α-AlF₃(011̄2) at its fivefold-coordinated site, reaction Al* + 3 F* + 2 H2O(g) → Al vacancy + AlF(OH)2(g) + 2 HF(g) at a top Al atom (originally bonded to 5 F), 1.92 nm² cell by ωB97M-V//r²SCAN+rVV10 (remark: r2SCAN+rVV10 missed its lab check on which materials etch) → overall reaction energy per atom removed 6.37 eV
amorphous-phase ZrF₄, reaction Zr* + 4 F* + Zn(C2H5)2(g) → Zr vacancy + ZrF3(C2H5)(g) + ZnF(C2H5)(g) at a top Zr atom (originally bonded to 6 F), 1.39 nm² cell by rev-vdW-DF2//r²SCAN+rVV10 (remark: r2SCAN+rVV10 missed its lab check on which materials etch; one site of one small amorphous model) → overall reaction energy per atom removed 3.51 eV